Computed values

When Au2MgO4 in No. 88 is calculated with DFT-r2SCAN (remark: has imaginary modes), the most imaginary phonon frequency is -75 cm-1, the highest phonon frequency is 675 cm-1 and the highest longitudinal phonon frequency at gamma is 675 cm-1.
We ran DFT-r2SCAN on LiTaO3 in P4mm (remark: has imaginary modes) and found that its most imaginary phonon frequency is -83 cm-1, its highest phonon frequency is 986 cm-1 and its highest longitudinal phonon frequency at gamma is 927 cm-1.
When TaInBiO6 in No. 102 is calculated with DFT-r2SCAN (remark: has imaginary modes), the most imaginary phonon frequency is -423 cm-1.
When MnRbH3 in No. 194 is calculated with DFT-r2SCAN (remark: has imaginary modes), the most imaginary phonon frequency is -30 cm-1 and the highest phonon frequency is 1144 cm-1.
When Al2CaTeO6 in No. 15 is calculated with DFT-r2SCAN (remark: has imaginary modes), the most imaginary phonon frequency is -63 cm-1, the highest phonon frequency is 968 cm-1 and the highest longitudinal phonon frequency at gamma is 968 cm-1.
When Ho7PtI12 in R-3 is calculated with r2SCAN+rVV10 (remark: has imaginary modes), the most imaginary phonon frequency is -37 cm-1.
We ran r2SCAN+U+rVV10 on Tc2CoO8 in No. 164 (remark: has imaginary modes) and found that its most imaginary phonon frequency is -41 cm-1, its highest phonon frequency is 1012 cm-1 and its highest longitudinal phonon frequency at gamma is 1008 cm-1.
We ran r2SCAN+U on CoCdLiF6 in No. 15 (remark: has imaginary modes) and found that its most imaginary phonon frequency is -76 cm-1 and its highest phonon frequency is 595 cm-1.
When MnCoCa3O6 in No. 15 is calculated with r2SCAN+U (remark: has imaginary modes), the most imaginary phonon frequency is -83 cm-1 and the highest phonon frequency is 675 cm-1.
When SnHgS in No. 156 is calculated with r2SCAN+rVV10 (remark: has imaginary modes), the most imaginary phonon frequency is -19 cm-1, the highest phonon frequency is 325 cm-1 and the highest longitudinal phonon frequency at gamma is 325 cm-1.
We ran DFT-r2SCAN on MnLa2BaN4 in No. 63 (remark: has imaginary modes) and found that its most imaginary phonon frequency is -35 cm-1 and its highest phonon frequency is 693 cm-1.
We ran DFT-r2SCAN on CuEuTeF in No. 129 (remark: has imaginary modes) and found that its most imaginary phonon frequency is -27 cm-1, its highest phonon frequency is 339 cm-1 and its highest longitudinal phonon frequency at gamma is 339 cm-1.
We ran DFT-r2SCAN on RhCa2SrO5 in No. 71 (remark: has imaginary modes) and found that its most imaginary phonon frequency is -106 cm-1.
We ran r2SCAN+U on wolframite-type FeVO4 in P2/c (remark: has imaginary modes) and found that its most imaginary phonon frequency is -40 cm-1 and its highest phonon frequency is 851 cm-1.
We ran DFT-r2SCAN on yttrium oxysulfate in No. 121 (remark: has imaginary modes) and found that its most imaginary phonon frequency is -61 cm-1, its highest phonon frequency is 1278 cm-1 and its highest longitudinal phonon frequency at gamma is 1278 cm-1.
When Sr3HfTi2O9 in P-3m1 is calculated with DFT-r2SCAN (remark: has imaginary modes), the most imaginary phonon frequency is -115 cm-1 and the highest phonon frequency is 864 cm-1.